Ba2Al7Ge (P-4m2) by OFR2 => ΔEf -0.3 eV per atom